First-principles data

At the GGA-PBEsol level, the band of the twist of GeH2 bonded to two Si (mixed with the wag of GeH2 bonded to two Si; one mode per cell) at the reacting site before the step H* + H* → H2(g) (with both atoms from the first of two neighbouring top atoms that aren't dimerised (SiH-H and GeH-H); each site atom also has an outer H) on H-covered Si(001)-2×1 (2.4 nm² cell) shows a harmonic vibrational frequency of 553 cm⁻¹.

According to GGA-PBEsol, the band of the torsion of OH bonded to Si (the lower in wavenumber of 2 such; 2 modes per cell) at the reacting site after the step O-SiHCl2* + H2O → O-SiHCl(OH)* + HCl (earlier: SiHCl3 binds at O-H and loses Cl as HCl) on amorphous SiO2 with a surface OH density of 4.1 nm⁻² (1.5 nm² per periodic cell) (remark: such values missed their lab check in r2SCAN+rVV10; one small patch, and a learned potential made the glass; the product may have lower forms; less sure, as it couples to atoms that were held) has an intensity-weighted mean harmonic frequency of 672 cm⁻¹.